{"formula": "gas-phase dissociation GeCl3(StBu)⁻ → GeCl3 + StBu⁻", "xc": "ωB97M-V//ωB97X-D3(BJ)", "remark": "not checked against measurements", "dissociation energy at 0 K [eV]": 2.59}
{"formula": "Fe(CO) + Br⁺ dissociation channel of isolated FeBr(CO)⁺", "xc": "ωB97M-V//ωB97X-D3(BJ)", "remark": "not checked against measurements; a ground state's spin is unsure", "dissociation energy at 0 K [eV]": 8.05}
{"formula": "gas-phase dissociation SiH2(OtBu)⁻ → SiH(OtBu)⁻ + H", "xc": "ωB97M-V//ωB97X-D3(BJ)", "remark": "not checked against measurements", "dissociation energy at 0 K [eV]": 3.25}
{"formula": "Cl⁻ formation from gas-phase AlClBr⁻ by neutral loss of AlBr", "xc": "ωB97M-V//ωB97X-D3(BJ)", "remark": "not checked against measurements", "dissociation energy at 0 K [eV]": 1.80}
{"formula": "the gas-phase dissociation Zn(CF3)⁺ → Zn⁺ + CF3", "xc": "ωB97M-V//ωB97X-D3(BJ)", "remark": "not checked against measurements", "dissociation energy at 0 K [eV]": 1.97}
{"formula": "gas-phase dissociation Ti(MeCp)Br3⁺ → Ti(MeCp)Br2⁺ + Br", "xc": "ωB97M-V//ωB97X-D3(BJ)", "remark": "not checked against measurements", "dissociation energy at 0 K [eV]": 1.49}
{"formula": "gas-phase dissociation WCl5(OEt)⁺ → WCl5⁺ + OEt", "xc": "ωB97M-V//ωB97X-D3(BJ)", "remark": "not checked against measurements; a structure keeps a stray imaginary mode; the ion is at best metastable", "dissociation energy at 0 K [eV]": 1.75}
{"formula": "CoF + H⁺ dissociation channel of isolated CoHF⁺", "xc": "ωB97M-V//ωB97X-D3(BJ)", "remark": "not checked against measurements; spin-contaminated; a ground state's spin is unsure", "dissociation energy at 0 K [eV]": 5.82}
{"formula": "the gas-phase dissociation Ru(C4H6)(CO)3⁺ → Ru(C4H6)(CO)2 + CO⁺", "case": "ligand: butadiene", "xc": "ωB97M-V//ωB97X-D3(BJ)", "remark": "not checked against measurements", "dissociation energy at 0 K [eV]": 8.29}
{"formula": "the gas-phase dissociation Mg(OAc)⁺ → Mg⁺ + OAc", "xc": "ωB97M-V//ωB97X-D3(BJ)", "remark": "not checked against measurements", "dissociation energy at 0 K [eV]": 4.53}
{"formula": "reaction GaCl2(OH2)⁺(g) → GaCl2⁺(g) + H2O(g)", "xc": "ωB97M-V//ωB97X-D3(BJ)", "remark": "not checked against measurements", "dissociation energy at 0 K [eV]": 1.75}
{"formula": "gas-phase fragmentation of the WO2Cl2⁻ anion to WOCl2⁻ and atomic oxygen", "xc": "ωB97M-V//ωB97X-D3(BJ)", "remark": "not checked against measurements", "dissociation energy at 0 K [eV]": 7.14}
{"formula": "gas-phase dissociation V(NMe2)3⁺ → V(NMe2)2 + NMe2⁺", "xc": "ωB97M-V//ωB97X-D3(BJ)", "remark": "not checked against measurements; a ground state's spin is unsure; the ion is taken intact, though it has a lower isomer", "dissociation energy at 0 K [eV]": 5.81}
{"formula": "gas-phase dissociation SiMeEt⁺ → SiEt⁺ + CH3", "xc": "ωB97M-V//ωB97X-D3(BJ)", "remark": "not checked against measurements", "dissociation energy at 0 K [eV]": 2.17}
{"formula": "gas-phase dissociation AlCl3(py)⁻ → AlCl2(py) + Cl⁻", "case": "py: pyridine", "xc": "ωB97M-V//ωB97X-D3(BJ)", "remark": "not checked against measurements", "dissociation energy at 0 K [eV]": 3.27}
{"formula": "the gas-phase dissociation GaCl2(OH)⁺ → GaCl(OH) + Cl⁺", "xc": "ωB97M-V//ωB97X-D3(BJ)", "remark": "not checked against measurements", "dissociation energy at 0 K [eV]": 5.99}
{"formula": "reaction SiH2Cl2⁺(g) → SiHCl2⁺(g) + H(g)", "xc": "ωB97M-V//ωB97X-D3(BJ)", "remark": "not checked against measurements", "dissociation energy at 0 K [eV]": 0.36}
{"formula": "gas-phase dissociation MoCpH(CO)2⁺ → MoCpH(CO)⁺ + CO", "xc": "ωB97M-V//ωB97X-D3(BJ)", "remark": "not checked against measurements; far from the other functionals", "dissociation energy at 0 K [eV]": 1.52}
{"formula": "gas-phase dissociation AlCl3(NHMe2)⁺ (in loosely held pieces) → AlCl2(NHMe2)⁺ + Cl", "xc": "ωB97M-V//ωB97X-D3(BJ)", "remark": "not checked against measurements", "dissociation energy at 0 K [eV]": 1.60}
{"formula": "gas-phase dissociation GaH2(NHtBu)⁻ → GaH(NHtBu) + H⁻", "xc": "ωB97M-V//ωB97X-D3(BJ)", "remark": "not checked against measurements; the ion is at best metastable", "dissociation energy at 0 K [eV]": 2.61}
{"formula": "F⁺ loss from the rearranged gas-phase CoFCl2⁺ ion to give CoCl2", "xc": "ωB97M-V//ωB97X-D3(BJ)", "remark": "not checked against measurements", "dissociation energy at 0 K [eV]": 9.36}
{"formula": "reaction MoOCl⁺(g) → MoCl⁺(g) + O(g)", "xc": "ωB97M-V//ωB97X-D3(BJ)", "remark": "not checked against measurements; unsure, as CCSD(T) disagrees", "dissociation energy at 0 K [eV]": 5.79}
{"formula": "the gas-phase dissociation YFCl2⁻ → YFCl⁻ + Cl", "xc": "ωB97M-V//ωB97X-D3(BJ)", "remark": "not checked against measurements", "dissociation energy at 0 K [eV]": 5.25}
{"formula": "the gas-phase dissociation TiCpCl⁺ → TiCp⁺ + Cl", "xc": "ωB97M-V//ωB97X-D3(BJ)", "remark": "not checked against measurements", "dissociation energy at 0 K [eV]": 4.15}
{"formula": "the gas-phase dissociation AlF(OH)⁺ → Al(OH)⁺ + F", "xc": "ωB97M-V//ωB97X-D3(BJ)", "remark": "not checked against measurements", "dissociation energy at 0 K [eV]": 5.65}
{"formula": "gas-phase fragmentation of the ICN⁻ anion to CN⁻ and atomic iodine", "case": "parent molecule: cyanogen iodide", "xc": "ωB97M-V//ωB97X-D3(BJ)", "remark": "not checked against measurements", "dissociation energy at 0 K [eV]": 0.95}
{"formula": "gas-phase fragmentation of the GaBrI⁻ anion to GaI⁻ and atomic bromine", "xc": "ωB97M-V//ωB97X-D3(BJ)", "remark": "not checked against measurements", "dissociation energy at 0 K [eV]": 4.26}
{"formula": "unimolecular decomposition AsO⁻ → As⁻ + O in vacuum", "xc": "ωB97M-V//ωB97X-D3(BJ)", "remark": "not checked against measurements", "dissociation energy at 0 K [eV]": 5.34}
{"formula": "the gas-phase dissociation CH2FCHF⁺ → CH2FCH + F⁺", "case": "parent molecule: 1,2-difluoroethyl radical", "xc": "ωB97M-V//ωB97X-D3(BJ)", "remark": "not checked against measurements; a ground state's spin is unsure", "dissociation energy at 0 K [eV]": 14.29}
{"formula": "gas-phase dissociation Nb(OEt)4⁻ → Nb(OEt)3 + OEt⁻", "xc": "ωB97M-V//ωB97X-D3(BJ)", "remark": "not checked against measurements", "dissociation energy at 0 K [eV]": 2.84}
{"formula": "O⁻ formation from gas-phase ReO3(NH2)⁻ by neutral loss of ReO2(NH2)", "xc": "ωB97M-V//ωB97X-D3(BJ)", "remark": "not checked against measurements", "dissociation energy at 0 K [eV]": 5.65}
{"formula": "GeFI2 + I⁺ dissociation channel of isolated GeFI3⁺", "xc": "ωB97M-V//ωB97X-D3(BJ)", "remark": "not checked against measurements", "dissociation energy at 0 K [eV]": 3.10}